Simulation summary

Crystal  Space group  System  Method  Total magnetic moment per cell [μ_B]  Maximum local spin moment [μ_B]
monoclinic Ge₂BiSbTe₅  No. 8  Fᵢ (q = 0), 36-atom supercell  DFT (r2SCAN)  1  0.136